First-principles data

PET-OMAD-S (machine-learned potential) predicts that CaMgAsBr (space group Pmm2) (at 2 GPa) has a volume per atom of 23.4 Å^3/atom. MACE-MPA-0 (machine-learned potential) predicts that Ge2HfTiO6 (space group No. 225) has a formation energy per atom of -2.20 eV per atom. PBE gives GdNi2Ge2 (space group No. 139) a lowest q = 0 optical phonon frequency ν_opt (minus sign if imaginary) of 61.89 cm⁻¹. PBEsol gives Mg2InAl3O8 (space group No. 8) an average electron effective mass of 0.33 m_e.